Computed values

chlorine incorporated in place of oxygen in an amorphous InGaZnO4 network quenched at 270 kelvin per picosecond, O site coordinated by one Ga (1.87 Å), two Zn (2.03, 2.05 Å) and one In (2.26 Å) in the pristine host; DD-PBE0 (remark: a learned potential made the glass; not checked against measurements; one site in one model; includes a lasting rearrangement of the glass); reaction energy of filling the O vacancy (negative if favourable) (from ½Cl2, charge 0 when empty and +1 when filled, Fermi level at the conduction band minimum) -1.57 eV; reaction energy of filling the O vacancy (negative if favourable) (from ½Cl2, charge +2 when empty and +1 when filled, Fermi level at the conduction band minimum) -1.92 eV